According to ωB97X-D3(BJ), gaseous Sn(Me-amd)2⁻ (doublet, rearranged, anion of: bis(N,N'-dimethylacetamidinato)tin) (remark: the ion is at best metastable) has a closest Sn-N distance of 2.185 Å.